Simulation summary

crystal  space group  method  remark  result
tetragonal MnNi5P  P4/mmm  r2SCAN  metallic, and in good metals electrons carry most of the heat  bulk/shear modulus ratio 2.19; longitudinal wave velocity 6.27 km/s; transverse sound velocity 3.34 km/s; average speed of sound 3.73 km/s; Θ_D 494 K; amorphous limit of the lattice thermal conductivity 1.4 W/m-K
monoclinic CoP2O6  C2/c  r²SCAN+U shifted to the HSE06 gap  -  E_onset (direct absorption, α = 1/μm) 5.04 eV; calculated optical absorption onset relative to E_g 0.13 eV; E_onset (direct absorption, α = 10/μm) 7.22 eV; α_direct at λ = 589 nm 0.00 per μm; ideal solar conversion efficiency of a 0.5 micron thick PV cell without phonon-assisted absorption 0.0 %